Q: What does PBE give for a LaTaO4(001) slab in #12 (14.2 Å film)?
A: The ionization energy is 5.9 eV.

Task: estimate the PBE+D3(BJ) result for a two-dimensional crystal of CdBrI in #156 (4 layers) (remark: doubtful).
Answer: ionization energy 6.5 eV

Q: What does PBEsol give for the (100) surface of monoclinic InGaO3 in C2/m (12.7 Å film)?
A: The ionization energy is 6.7 eV.

Task: estimate the HSEsol result for a Sb2SeTe2(010) slab in #8 (8.4 Å film).
Answer: ionization energy 5.4 eV